First-principles data

rev-vdW-DF2 gives Pt(CH3)Cp adsorbed on Pt(111) (remark: an adsorbate's ring lies on the surface, and has nearly left its metal) a net Bader charge on the adsorbate of 0.21 e, a work function change on adsorption (one adsorbate per 1.29 nm²) of -1.13 eV and a highest harmonic wavenumber of the adsorbate of 3093 cm-1.